Computed values

| Crystal | Space group | Case | Method | Remark | Result |
|---|---|---|---|---|---|
| orthorhombic ordered ZrTaSi0.5Ge0.5 | Imma | (001) plane strained biaxially by +2%, remaining dimensions unchanged | OFR2 | - | density of states within about 0.4 eV of the Fermi level 0.462 states/eV per atom |
| monoclinic ordered SnPtS3Te0.5Se0.5 | Cm | - | HSE06+D3(BJ) | - | formation energy -0.53 eV/atom |
| tetragonal HfIr2In | P4/mmm | - | PET-OMat-S (machine-learned potential) | - | lowest optical phonon at the zone centre (negative if imaginary) 90.61 cm⁻¹ |
| GaAl2BN4 | I-42m | at 3 GPa | DFT-PBEsol | - | long-wavelength refractive index (mean over directions) 2.278; birefringence (extraordinary less ordinary index) -0.050 |
| trigonal HgSn2Se2Te | P3m1 | - | PET-OMAD-S (machine-learned potential) | - | elastic constant C44 3.35 GPa; Poisson's ratio (Hill average) 0.451; longitudinal speed of sound in a polycrystal 2.793 km/s; transverse speed of sound in a polycrystal 0.834 km/s; elastic Debye temperature 95.03 K |
| trigonal BaPtWO6 | P312 | - | vdW-DF-C09 | - | formation energy -2.06 eV/atom |
| VMn2Zn | P4/mmm | - | DFT-r2SCAN | doubtful | lattice constant a 3.094 Å; lattice constant c 5.831 Å; density 6.729 g/cm³; mean distance to the nearest neighbour 2.619 Å; mean distance from Zn to its 14 nearest neighbours 2.814 Å |
| orthorhombic AlB2PAs2 | Imm2 | uniaxial [010] strain of +3.6% | DFT-r2SCAN | - | lattice constant a 3.516 Å; lattice constant b 10.94 Å; lattice constant c 5.034 Å; density 3.937 g/cm³; mean distance to the nearest neighbour 2.104 Å; shortest distance from Al to its first shell of neighbours 2.307 Å |